{"formula": "tetragonal AgInPt2", "sg": "P4/mmm, no. 123", "xc": "PET-OMat-S (machine-learned potential)", "C44 [GPa]": 62.67, "Poisson's ratio νH in the Hill approximation": 0.337, "longitudinal wave speed cL in a polycrystal [km/s]": 3.887, "polycrystalline transverse sound velocity [km/s]": 1.927, "elastic Debye temperature θD [K]": 249.8}
{"formula": "Al2CO", "sg": "P-4m2", "xc": "PET-OMAD-S (machine-learned potential)", "C44 [GPa]": 113.0, "Poisson's ratio νH in the Hill approximation": 0.299, "longitudinal wave speed cL in a polycrystal [km/s]": 8.536, "polycrystalline transverse sound velocity [km/s]": 4.567, "elastic Debye temperature θD [K]": 681.9}
{"formula": "trigonal HgS3TeZn3", "sg": "P3m1, no. 156", "xc": "Stillinger-Weber (force field)", "C44 [GPa]": 26.12, "Poisson's ratio νH in the Hill approximation": 0.343, "longitudinal wave speed cL in a polycrystal [km/s]": 5.049, "polycrystalline transverse sound velocity [km/s]": 2.468, "elastic Debye temperature θD [K]": 288.7}
{"formula": "rhombohedral AsRbTe2", "sg": "R3m, no. 160", "xc": "PET-OMAD-S (machine-learned potential)", "C44 [GPa]": 17.82, "Poisson's ratio νH in the Hill approximation": 0.284, "longitudinal wave speed cL in a polycrystal [km/s]": 3.041, "polycrystalline transverse sound velocity [km/s]": 1.669, "elastic Debye temperature θD [K]": 172.6}